Simulation summary

Fe_Al substitutional defect at a 30° Shockley partial with As core in aluminum arsenide [No. 216] (Burgers vector 1/6⟨112⟩, line along ⟨110⟩, glide plane (111), core structure: glide set, with its core atoms paired along the line, one defect per 16.1 Å of line) was studied in DFT-r2SCAN, where its distance between iron and its closest atom in the bulk, charge -1 equals 2.45 angstrom, its Löwdin charge of Fe in the bulk, charge state -1 equals 0.98 e and its Hirshfeld μ(Fe), bulk site, charge state -1 equals 3.38 μ_B.